Simulation summary

Sc2NbSbO8 (Cmmm) / SevenNet-0 (machine-learned potential) (remark: without LO-TO splitting) / highest-frequency Γ mode without LO–TO splitting: 749 cm^-1
La2W (I4/mmm) / PET-MAD-S 1.6 (machine-learned potential) (remark: without LO-TO splitting) / highest-frequency Γ mode without LO–TO splitting: 182 cm^-1
Cs2CdPb (Cmcm) / DFT-PBEsol / θD from elastic constants: 87.85 K
Mn2Au4Zn3 (C2/m) / HISS / electronic density of states near the Fermi level (within about 0.2 eV): 0.236 states/eV per atom / spin polarisation near the Fermi level: -8.86 % / maximum site-projected spin moment: 4.553 μB
Pd4CoNi4 (I4/mmm) / EAM (force field) (remark: without LO-TO splitting) / highest-frequency Γ mode without LO–TO splitting: 244 cm^-1
Fe5Pb (P-3m1), spins ferromagnetic / PBEsol+SOC / electronic density of states near the Fermi level (within about 0.2 eV): 0.673 states/eV per atom / maximum site-projected spin moment: 2.445 μB / max. abs. orbital moment on a single atom: 0.076 μB
Mg2Ga2O5 (P6_3/mmc), on the lattice of Mg2In2O5 / DFT-HSE06 / strong-absorption onset (α = 10 μm⁻¹): 3.451 eV / reflectivity at 589 nm: 10.24 % / RI at 589 nm: 1.941 / optical extinction coefficient at a wavelength of 589 nm: 0.000 / RI at 193 nm: 2.006 / optical extinction coefficient at a wavelength of 193 nm: 0.444
LuBiO4 (P2_1/c), +1% uniaxial strain along [001] / DFT-r2SCAN / strain-induced change in total energy: 0.772 meV per atom / tension-positive uniaxial stress: 1.873 GPa